Calculations on the reaction TiCl* → Ti* + Cl* on Si/Ti-terminated Ti5Si3(0001) with harmonic transition-state theory on RPBE//rev-vdW-DF2 yield a log₁₀ of the forward rate constant kf (s⁻¹) at 200 °C of 7.0, a log₁₀ of the forward rate constant kf (s⁻¹) at 300 °C of 8.0 and a log₁₀ of the forward rate constant kf (s⁻¹) at 400 °C of 8.7.
Calculations on H atom transfer from adsorbed CH3N(CH2)CH3 to the Al-terminated NiAl(100) surface, leaving CH3N(CH2)CH2* with r2SCAN+rVV10//rev-vdW-DF2 (remark: not checked against measurements) yield a reaction energy for separately adsorbed reactants and products of -0.70 eV.
Calculations on F on O's site next to Sn on Si's site in α-quartz SiO2 (P3221) (net spin 1 μB at charge 0 and 0 μB at charge -1, in a metastable form at charge 0) with HISS (remark: it has rearranged away from the named sites; one vibration describes it poorly; such barriers missed their lab check, and real ones can be far lower) yield a classical electron-capture energy barrier from the crossing of the configuration-coordinate curves, initial charge 0 of 1.26 eV, a Marcus electron-capture barrier, q = 0 of 0.91 eV and a Marcus barrier height for hole trapping at the defect with charge -1 of 1.87 eV.
With r2SCAN+rVV10, we obtain for C_S in Ge4SeS3 (P-1, no. 2) (ordered alloy, Wyckoff position 2i, coordinated by 3 Ge at an average distance of 2.43 Å) a nearest-neighbour distance dNN of C (neighbour: Ge), charge 0 of 1.84 Å, a carbon displacement from the lattice site in the 0 charge state of 0.54 Å, a nearest-neighbour distance dNN of C (neighbour: Ge), charge -1 of 2.02 Å, a carbon displacement from the lattice site in the -1 charge state of 0.29 Å, a nearest-neighbour distance dNN of C (neighbour: Ge), charge -2 of 2.04 Å and a carbon displacement from the lattice site in the -2 charge state of 0.28 Å.
Calculations on the reaction OH* + HCOOH → O2CH* + H2O (surface group's replacement) on hydroxylated hexagonal La2O3(0001) at a coverage of 10.0 OH per nm² (surface supercell of 1.20 nm²) with r2SCAN+rVV10 (remark: the product isn't quite the equation's) yield a d_La-O (new bond, final state) of 2.75 Å.
With CCSD(T)//ωB97X-D3(BJ), we obtain for gaseous SbCl3(thf) (name: trichloro(tetrahydrofuran)antimony) (remark: not checked against measurements) a vertical ionisation energy (VIE) of 9.84 eV, an adiabatic IP of 9.06 eV, an electron affinity at the fixed neutral geometry of 0.08 eV, an EA_ad (anion is a loosely bound fragment complex) of 1.64 eV and an anion vertical detachment energy (anion consists of loosely bound fragments) of 3.68 eV.
With r2SCAN+rVV10, we obtain for a shorted capacitor of polar (Pca21) Hf0.5Zr0.5O2 (001) between Ru(0001) electrodes (8 cation planes thick, ordered alloy, hcp Ru strained to fit the film, abrupt single-domain model, polarization counted from cubic fluorite, polarized from bottom to top, with one O vacancy in the outermost layer at the top interface, one per 79 Å², neutral cell, planes counted from the interface that the polarization points away from) (remark: not checked against measurements; the electrode is strained by up to 5.9%) a polar cation–anion off-centring along the film normal in cation layer 2 of 0.29 Å, a polar cation–anion off-centring along the film normal in cation layer 3 of 0.30 Å, a polar cation–anion off-centring along the film normal in cation layer 4 of 0.30 Å, a polar cation–anion off-centring along the film normal in cation layer 5 of 0.31 Å, a polar cation–anion off-centring along the film normal in cation layer 6 of 0.31 Å and a polar cation–anion off-centring along the film normal in cation layer 7 of 0.33 Å.
Calculations on an intermediate of the gas-phase ligand exchange NiH(tmeda)Cl + BH3 → NiH2(tmeda) + BH2Cl (triplet, with both the old and the new bonds; tmeda: tetramethylethylenediamine) with PBE0-D3(BJ)//ωB97X-D3(BJ) (remark: not checked against measurements; a ground state's spin is unsure) yield a H − H(separated reactants) at 298 K of -101.6 kJ mol⁻¹.
Calculations on P_Be in wurtzite beryllium monoxide (1E20 defects/cc, defect charge +1, free-carrier scattering off) with PBEsol (partly with r2SCAN force constants) + T-matrix and Boltzmann transport (remark: the same calculation in r2SCAN missed its lab check on dopants that give free carriers; the defect's scattering is probably a little low; from a small supercell, whose images affect the defect strongly; rough, as an atom is too loosely held to be harmonic) yield a mean defect-induced phonon scattering rate at 3 THz of 32 ns⁻¹, a mean defect-induced phonon scattering rate at 4 THz of 230 ns⁻¹, a mean defect-induced phonon scattering rate at 6 THz of 70 ns⁻¹, a mean defect-induced phonon scattering rate at 8 THz of 110 ns⁻¹, a mean defect-induced phonon scattering rate at 12 THz of 150 ns⁻¹ and a mean defect-induced phonon scattering rate at 16 THz of 170 ns⁻¹.
Calculations on K_i in gallium monophosphide (GaP) with HSE (remark: the carriers may be the host's own; a lower state may be missing; a further charge may be stable; this method missed its lab check) yield an only thermodynamically stable charge state of 1 e.
With r²SCAN, we obtain for P on Zr's site in amorphous Ni50Zr50 (mean over sites) (remark: not checked against measurements; a learned potential made the glass; only 2 sites gave a value) an E_sub (vs. bulk P and bulk Zr) of -1.31 eV.
With HISS, we obtain for C on O's site near the interface of amorphous Al2O3 on β-Ga2O3(-201) (0.8 Å from interface 1 on the β-Ga2O3 side) (remark: one site in one model; one charge is only metastable; the same calculation in HSE06 missed its lab check) a (-1/-2) trap energy level above the β-Ga2O3 valence band (ET − EV) of 6.01 eV.
Calculations on the reaction Sr-O + H2 → Sr-H + H-O of one molecule with one Sr-O bond in amorphous SrTiO3 network (at a representative 2.59 Å Sr–O bond, with the attacked Sr coordinated by 7 O, and the leaving O by 1 Ti and 3 Sr at 89°, 97° and 110° to that bond) with transition-state theory on r2SCAN+rVV10 (remark: not checked against measurements; a learned potential made the glass; other bonds change too; reducing the cations instead may be far more favourable; the attacked bond doesn't fully break; no tunnelling or back reaction) yield a log10(A/s⁻¹) at 25 °C (ZPE term included in A) of 14.1, a log10(A/s⁻¹) at 400 °C (ZPE term included in A) of 13.2 and a log10(A/s⁻¹) at 900 °C (ZPE term included in A) of 12.9.
With HSE06 on r2SCAN geometries, we obtain for Ge interstitial in a-AlN (averaged over cells with only the lowest-energy site of each counted) (remark: not checked against measurements; a learned potential made the glass) an E(+2/0) - E_VBM of 1.93 eV.
With optB88-vdW//rev-vdW-DF2, we obtain for the splitting of surface-bound HCOOH into surface-bound CHOH and O on the rhodium (111) surface already carrying 1.3 cyclopentadienyl ligands per square nanometer (A = 1.57 nm²) (remark: the same calculation in rev-vdW-DF2 missed its lab check on clean surfaces' barriers) an intrinsic activation energy of the surface step, from the adsorbed reactant of 0.94 eV and a reverse barrier referenced to the products adsorbed separately of 0.77 eV.
With r2SCAN on HSE06 geometries, we obtain for a Cu_i-Ca_Al pair in sapphire (aluminium oxide) (charge -1, spin 1/2, about C3 symmetry, nucleus: O with 4 Al at 1.80 to 2.00 Å, 4.42 Å from the atom with the most spin, mean of 3 alike) (remark: this charge is never the stable one; the sign means little, as η is near 1) a nuclear quadrupole coupling constant of ¹⁷O of -2.10 MHz.
With r2SCAN on HSE06 geometries, we obtain for Cl on C's site next to interstitial F in 4H-SiC (P63mc) (4H polytype, charge -1, spin 1/2, on the hexagonal site of C, about C1 symmetry, nucleus: Cl with 3 Si at 2.03 to 2.53 Å and 1 F at 2.20 Å, part of the defect, 2.53 Å from the atom with the most spin) a Voronoi spin population of the atom of 0.023 electrons.
Calculations on In substituting for As near the interface between HfO2 and In-terminated InAs(001) (5.0 Å into the InAs from interface 2, the lower cation-terminated (001) face of InAs against HfO2, at a site bonded to 4 In) with HSE (remark: one site in one model) yield a spin-only total magnetic moment of the supercell, charge state 0 of 0.00 Bohr magnetons, a length of the shortest bond formed by the In atom, with In, in the 0 charge state of 2.703 Å and an IAO charge of the In atom, charge state 0 of -0.14 e.
With optB88-vdW//rev-vdW-DF2, we obtain for the reaction Co(acac)2(g) + 2 SiH2I2(g) → CoSi2(s) + 3/2 CH3CCC(CH3)O(g) + 5/2 CO(g) + 5/2 H2(g) + 4 HI(g) (acac: acetylacetonate) (remark: this method missed its lab check, putting depositions too far uphill) an electronic reaction energy ΔEr of 7.89 eV, a reaction Gibbs energy at 200 °C with all gaseous species at partial pressures of 1 bar of 1.69 eV, a reaction Gibbs energy at 300 °C with all gaseous species at partial pressures of 1 bar of 0.59 eV and a reaction Gibbs energy at 400 °C with all gaseous species at partial pressures of 1 bar of -0.51 eV.
With rev-vdW-DF2, we obtain for Cl(ads) on NiSi2(111) (Si termination, O precoverage 7.8 nm⁻²) (A = 1.15 nm²) (remark: the surface itself rearranges; the layer rearranges into a lower form than its reference; an adsorbed state may be short-lived; the layer has a lower arrangement that the search missed; the search may have missed a lower arrangement of the layer; may include a further rebuilding of the surface) a net Bader charge of the adsorbate of -0.68 e, a work-function difference between the surface with and without the adsorbate of 0.03 eV and a highest harmonic wavenumber of the adsorbate of 332 cm⁻¹.
With r²SCAN, we obtain for an O atom (bonded to 2 Ga and 1 Zn; 2.85 Å from the defect) at an O vacancy holding one H (charge -1; as H on metal; the missing O was bonded to 2 Ga and 1 Zn; nearest metals Ga at 1.5 Å, Ga at 1.7 Å, Zn at 2.1 Å, Zn at 3.2 Å and Zn at 3.4 Å) in amorphous indium gallium zinc oxide with an atomic ratio of In:Ga:Zn = 1:1:2 (remark: such values missed their lab check; a learned potential made the glass; metals trap two of the electrons, and in HSE06 such forms are almost never as stable as charge +1) a ¹⁷O quadrupolar coupling constant C_Q of 5.62 MHz and a ηQ of 0.56.
With HSE06 on r2SCAN geometries, we obtain for an O atom (bonded to 3 Ga; 3.82 Å from the defect) at interstitial H (charge -1; as a hydroxyl; nearest metals Ga at 2.5 Å, Ga at 2.5 Å, Ga at 2.6 Å, Ga at 2.6 Å and Ga at 2.9 Å) in amorphous ternary oxide containing indium and gallium in a mole ratio of 1 to 5 (remark: such values missed their lab check; a learned potential made the glass; metals trap two of the electrons, and in HSE06 such forms are almost never as stable as charge +1; includes a lasting rearrangement of the glass) a ¹⁷O quadrupolar coupling constant C_Q of 4.51 MHz.
With r²SCAN, we obtain for Si on the Mo site at the tetragonal MoSi2(110)/O-terminated α-quartz SiO2(0001) coincidence interface (antisite at the Mo site under greatest compression, one antisite per 1.59 nm², 9:7 surface-cell ratio, relative rotation 19°, SiO2 under 4.4% and 4% strain) (remark: not checked against measurements; an idealized interface, with no sites tried inside the SiO2; the partner has distorted) an E_seg relative to a substitutional site in bulk MoSi2 (negative if bound) of -2.51 eV.
With LAK on r2SCAN geometries, we obtain for a Ga atom (bonded to 6 O; 3.94 Å from the defect) at an O vacancy (charge 0; the missing O was bonded to 2 In and 2 Ga; nearest metals In at 1.7 Å, Ga at 1.7 Å, In at 2.1 Å, Ga at 2.9 Å and Ga at 3.6 Å) in amorphous In-Ga oxide (In:Ga = 2:1) (remark: such values missed their lab check; a learned potential made the glass; includes a lasting rearrangement of the glass) a C_Q(⁷¹Ga) of 21.7 MHz.
Calculations on solid Mg(C6H8B)2 (C6H8B has SMILES CB1C=C[CH-]C=C1) (crystal of discrete molecules packed in P21/c, 2 f.u. in the primitive cell) with r2SCAN+rVV10//rev-vdW-DF2 (remark: the same calculation in rev-vdW-DF2 missed its lab check on differences between like compounds; melting and decomposition are ignored; a very soft mode may overstate the entropy and pressure) yield a log10(p_vap/Pa) at 25 °C of -0.1, a log10(p_vap/Pa) at 75 °C of 2.2, a log10(p_vap/Pa) at 125 °C of 4.0 and a T_sub at a vapor pressure of 1 Torr of 346 K.
Calculations on diffusion of interstitial Ag in rutile germanium oxide (path: the lowest for long-range travel along one line, charge +2) with r²SCAN (remark: the supercell may bias an open shell's anisotropy; not checked against measurements) yield a biaxial strain sensitivity of the activation energy for migration, (001) plane, tension positive of -7 meV/% and a slope of the hopping barrier versus tensile strain for uniaxial loading along [100] of -2 meV/%.
With optB88-vdW//rev-vdW-DF2, we obtain for CH3CH2CH2N(CH3)CH3 surface species on a Ni2Al3(10-11) slab with aluminum termination (remark: the same calculation in rev-vdW-DF2 missed its lab check on binding energies) a ΔG of adsorption at 200 °C and a pressure of 10 Pa, harmonic adsorbate model of 0.17 eV, a ΔG of adsorption at 300 °C and a pressure of 10 Pa, harmonic adsorbate model of 0.44 eV and a ΔG of adsorption at 400 °C and a pressure of 10 Pa, harmonic adsorbate model of 0.70 eV.
With HSE06 on r2SCAN geometries, we obtain for an O atom (bonded to 1 In and 2 Ga at 1.82 to 2.07 Å) in amorphous ternary oxide containing indium and gallium in a mole ratio of 1 to 2 (quenched structure 6, no defects) (remark: such values missed their lab check; a learned potential made the glass) a ¹⁷O quadrupolar coupling constant C_Q of 5.32 MHz.
With G0W0@ωB97X-D3(BJ)//ωB97X-D3(BJ), we obtain for gaseous MgCl(NiPr2) (name: chloro(diisopropylamido)magnesium) (remark: not checked against measurements) an ionization energy of occupied level 20, counted from the highest, degenerate levels grouped of 27.2 eV.
With PBE0-D3(BJ) on r2SCAN+rVV10 geometries, we obtain for the reaction Si-O + H2 → Si-H + H-O of one molecule with one Si-O bond in amorphous ZrSiO4 network (attack at Si with 4 O nearest neighbors, breaking a typical 1.65 Å bond to O, which has 1 Si and 2 Zr neighbors and bond angles of 98° and 139° with that bond) (remark: a learned potential made the glass; the attacked bond doesn't fully break) a theoretical gamma-point energy gap of the simulation cell at the TS geometry of 6.00 eV and a theoretical HOMO–LUMO gap of the product cell at Γ of 5.85 eV.
With r²SCAN, we obtain for a P_N-Ca_Ga pair in gallium mononitride (GaN) (spin magnetic moments of 1 and 0 μB in charge states +2 and +1, respectively, metastable in charge state +2) (remark: it has rearranged away from the named sites; one charge is never the lowest (negative U); one charge would lose its carrier to a band; such energies were too low in their lab check) a vertical luminescence energy for conduction-band electron capture, initial defect charge +2 of 2.13 eV and an E_abs for hole photoemission to the valence band from q = +2 (vertical) of 0.24 eV.
Calculations on (CH3)3CNH2* → CH3C(CH2)(CH3)NH2* + H* on Mo(110) precovered with 2.9 (CH3)3CN/nm² (A = 1.75 nm²) with RPBE//rev-vdW-DF2 (remark: the clean surface's cell may differ in width) yield a transition-state destabilisation relative to the clean surface, both energies referenced to the gas (positive = less stable) of 2.11 eV.